1. gaseous BPhCl2⁻, doublet, anion of: dichloro(phenyl)borane: ωB97X-D3(BJ) Hirshfeld charge on the B atom 0.02 e, Hirshfeld charge on the phenyl ligand -0.60 e, Hirshfeld charge on each Cl atom -0.21 e, Hirshfeld spin population on the B atom 0.32, Hirshfeld spin population on the phenyl ligand 0.54, Hirshfeld spin population on each Cl atom 0.07